Simulation summary

Formula & Symmetry & System & Functional & Remark & Result \\
\hline
monoclinic zirconium oxide & - & C interstitial (C_i), total spin moment of 0 μB in the +2 charge state and 1 μB in the +1 charge state & DD-r2SCAN & one charge is never the lowest (negative U); such values missed their lab check & free-to-bound emission linewidth at 0 K (electron capture in charge state +2) 0.52 eV \\
hexagonal ruthenium metal & P6_3/mmc, no. 194 & C_i-O_i defect pair, 96-atom host supercell & RPBE on rescaled r2SCAN geometries & not checked against measurements; may not be converged with the cell's size & binding energy E_b in the most energetically favorable arrangement identified (positive values indicate attraction) 0.025 eV \\
4H-SiC(000-1), with one H on each top C atom, after replacing 12.2 H per nm² by I & - & removal of one surface atom as CI4(g), 0.98 nm² cell & HSE06//r2SCAN+rVV10 & not checked against measurements; a rebuilt layer, which a real surface needn't reach; an upper bound; on the hexagonally stacked one of this polytype's two terraces & minimum removal energy over the sites sampled, any ligands coming from the surface 5.37 eV \\
uncovered (111) face of iridium & - & O atom (bonded to 3 Ir of the surface) of the adsorbed product of the step MoO2Cl2 → MoOCl2* + O*, surface concentration Γ = 0.98 nm⁻² & PBEsol ΔSCF on r2SCAN+rVV10 geometries & its lab check passed, but had no case like this; the product may have lower forms & E_B(O 1s) (E_F = 0, calibrated to one experimental line) 530.47 eV \\
one Na atom on free-standing monolayer 1H-MoS2 with two S vacancies, one in each face and as close as they can be, at 6% biaxial tension & - & - & rev-vdW-DF2 on r2SCAN+rVV10 geometries & not checked against measurements; the highest hop lies on one face, not in the crossing & E_b for penetration through the sheet, from the landing site 1.65 eV \\
near-interface Si dangling bond backed by three Si, HfO2 on Si(001) & - & 0.7 Å into the Si from interface 2, the lower (001) face of Si against HfO2, total charge 0, reaction: Si• + HF → Si-F + H & HSE06 hybrid DFT & one path at one site in one model; the released atom ends up bonded, not free; more than one step, with one saddle converged; the reactants have a lower arrangement; a carrier stays in the bands, so the reacting atoms have another charge; not checked against measurements & forward reaction barrier 0.23 eV \\
heavily copper-doped ZnTe (F-43m, 1.1×10²¹ dopant atoms/cm³ on 6.25% of the zinc sites) & - & neutral dopants in a periodic supercell, lattice constants fixed at the undoped r2SCAN+rVV10 values, without SOC & LAK on r2SCAN geometries & the same calculation in HSE06 missed its lab check & doping-induced increase in optical bandgap 0.246 eV \\
β-Ga2O3 & C2/m & Li on Ga's site next to N on O's site, charge +2, spin 1/2, on the Ga site with 4 O at a mean 1.84 Å and the O site with 3 Ga at a mean 1.87 Å, about C1 symmetry, nucleus: O with 4 Ga at 1.88 to 2.10 Å, 3.63 Å from the atom with the most spin & HSE06 hybrid DFT & - & ¹⁷O A-tensor eigenvalue of smallest magnitude -5.44 MHz; oxygen-17 hyperfine interaction tensor eigenvalue with the middle absolute value -5.61 MHz; largest-magnitude principal value of the ¹⁷O hyperfine tensor -9.18 MHz; core-polarization contribution to the ¹⁷O isotropic hyperfine coupling constant 0.76 MHz \\